## Hf0.5Zr0.5O2 (polar orthorhombic Pca2₁) doped with Mg on 3.12% of the cation sublattice and charge-balanced by vacancies on 1.56% of O sites, (001) layer under equibiaxial strain of +2%, one Zr16Hf15MgO63 special quasi-random cell, domain-wall-free switching with interchange of spacer and polar sublayers
DFT (LDA) results
remark: not checked against measurements
activation barrier for ferroelectric switching: 23.7 meV per formula unit
reaction energy of polarization switching, E_final − E_initial, without dopant rearrangement: 13.4 meV per formula unit
spontaneous polarization Ps (half the switched charge along c): 47.0 μC/cm²